Ga₂InSb₃Te₉, 2D sheet
functional: DFT (LDA)
remark: doubtful: the cell and its end members may not have kept one structure
energy of mixing from InSbTe3 and GaSbTe3 as such sheets: 1.608 meV/atom